Q: What does LDA give for the (10-10) surface of NiAs-type CrSb (P63/mmc) (6.8 Å film)?
A: The magnetization M is 1.5 μ_B/atom.

Q: What does PBE give for a (001) film of Sr2MnO4 (about 12 Å thick, with Pb for the outermost Sr)?
A: The magnetization M is 0.4 μ_B/atom.

Task: estimate the r²SCAN+rVV10 result for a two-dimensional crystal of VCrP2Se8 (C2) (1 monolayer).
Answer: magnetization M 0.4 μ_B/atom

Q: What does rev-vdW-DF2 give for a two-dimensional crystal of O1-cobalt dioxide (1 monolayer)?
A: The magnetization M is 0.3 μ_B/atom.

Q: What does PBEsol give for CoPdNi (P3m1)?
A: The magnetization M is 0.9 μ_B/atom.

Task: estimate the LDA result for VSnS4 (P2/m).
Answer: magnetization M 0.1 μ_B/atom

Q: What does LDA give for MnP-type cobalt arsenide?
A: The magnetization M is 0.0 μ_B/atom.

Task: estimate the PBEsol result for Heusler VCo2Sn(110) surface (8.4-Å-thick slab).
Answer: magnetization M 0.2 μ_B/atom

Q: What does revPBE give for a (111) film of Fe3Pt (about 11 Å thick, with Mn for the outermost Fe)?
A: The magnetization M is 2.4 μ_B/atom.

Q: What does r2SCAN give for NiFe(001) surface (C2/m) (17.0-Å-thick slab)?
A: The magnetization M is 1.8 μ_B/atom.

Q: What does PBEsol give for L12 Ni3Mn (Pm-3m)?
A: The magnetization M is 1.2 μ_B/atom.
As measured, it has a saturation moment per atom of 1.1 μB (Cu3Au type, 0 K, ordered state).

Task: estimate the PBEsol result for FeCoB (Fmmm).
Answer: magnetization M 0.9 μ_B/atom

Task: estimate the r²SCAN+rVV10 result for a (001) film of Pt2GeSi (about 7 Å thick (on the ordered crystal's own axes), with V for the outermost Ge).
Answer: magnetization M 0.3 μ_B/atom

Q: What does HSE06 give for BaSrRuSnO6 (I-4)?
A: The magnetization M is 0.2 μ_B/atom.

Q: What does PBEsol give for the (11-20) surface of NiAs-type CrTe (P63/mmc) (8.1 Å film)?
A: The magnetization M is 1.9 μ_B/atom.

Q: What does PBEsol give for Fe2CoNi (Pmma)?
A: The magnetization M is 1.8 μ_B/atom.

Task: estimate the PBE+D3(BJ) result for a two-dimensional crystal of VOCl (vanadium(III) oxychloride) (Pmmn) (2 monolayers).
Answer: magnetization M 0.7 μ_B/atom

Q: What does PBE+D3(BJ) give for ScVTe10 (Amm2)?
A: The magnetization M is 0.1 μ_B/atom.

Task: estimate the LDA (VWN)+U result for hexagonal perovskite rubidium nickel chloride (remark: not the ground state).
Answer: magnetization M 0.4 μ_B/atom

Q: What does PBEsol give for a (110) slab of EuO (europium monoxide) (Fm-3m) (8.8-Å-thick slab)?
A: The magnetization M is 3.5 μ_B/atom.

Q: What does LDA give for Fe3Co(010) surface (Immm) (5.9-Å-thick slab)?
A: The magnetization M is 2.5 μ_B/atom.

Q: What does PBE give for orthorhombic manganese phosphide(100) surface (10.4-Å-thick slab)?
A: The magnetization M is 0.9 μ_B/atom.

Q: What does LDA give for the (001) surface of B20 MnSi (P213) (4.4 Å film)?
A: The magnetization M is 1.0 μ_B/atom.

Q: What does PBEsol give for CoPtCu(11-20) surface (P3m1) (4.0-Å-thick slab)?
A: The magnetization M is 0.8 μ_B/atom.

Q: What does LDA give for a two-dimensional crystal of NiClI (R3m) (3 monolayers)?
A: The magnetization M is 0.6 μ_B/atom.

Task: estimate the LDA result for MnFe2CoNi2 (P2/m).
Answer: magnetization M 1.9 μ_B/atom

Task: estimate the PBEsol result for inverse Heusler Mn2RuSi(110) surface (4.0-Å-thick slab) (remark: doubtful).
Answer: magnetization M 1.7 μ_B/atom

Task: estimate the r2SCAN result for V4GaS8(001) surface (F-43m) (4.8-Å-thick slab).
Answer: magnetization M 0.4 μ_B/atom

Q: What does PBEsol give for B2 iron rhodium(110) surface (Pm-3m) (12.6-Å-thick slab)?
A: The magnetization M is 2.1 μ_B/atom.

Task: estimate the WC result for the (001) surface of Fe2Pt3Ni (P2/m) (19.8 Å film).
Answer: magnetization M 1.3 μ_B/atom

Task: estimate the WC result for a (111) slab of Fe (iron) (approx. thickness 8 Å, Co instead of the outermost Fe).
Answer: magnetization M 1.3 μ_B/atom

Task: estimate the HSE06 result for hexagonal gadolinium oxide.
Answer: magnetization M 2.8 μ_B/atom